Mg2CdZnTe4 (space group P-4m2), at 3 GPa by DFT (r2SCAN) => theoretical Eg^dir 2.236 eV
CsTl2InCl6 (space group R3) by optB88-vdW => hole effective mass (harmonic mean over directions) 3.142 m₀